Within DFT-LDA, Sc5GeTe4 (110) (I4/m) (12.9 Å film) is found to have a work function of 3.63 eV. YNbSi (100) (P4/nmm) (11.9 Å film) was studied in r2SCAN meta-GGA, where its work function equals 3.69 eV.